Calculated properties

We ran r²SCAN on Th2TiWN6 in Fm-3m and found that its theoretical Eg is 0.00 eV.

When B2S3 in Cm is calculated with r²SCAN, the theoretical Eg is 2.85 eV. When B2S3 (phase not stated) is measured, the band gap is 3.7 eV.

We ran r²SCAN on the cobalt niobium silicide Co₂NbSi in Pnma and found that its theoretical Eg is 0.00 eV.

When monoclinic indium monoselenide is calculated with G0W0 with spin-orbit coupling, the theoretical Eg is 1.71 eV. In the lab, InSe (phase not stated) shows a band gap of 1.26 eV (bulk).